formula & system & theory & remark & energy change on moving the defect from bulk CoSi to the boundary (negative if energetically favourable) [eV] \\
\hline
diffusion of the Si vacancy along the coincidence interface of B20 CoSi(001) with Ru(0001) & 5:15 surface unit cells, twist angle 11.6°, in-plane strain in Ru of 2.5% and -1.4% & PBEsol & the same calculation in r2SCAN missed its lab check; an idealized interface; not relaxed in its magnetic state; the interface was relaxed in a higher electronic state & -0.86 \\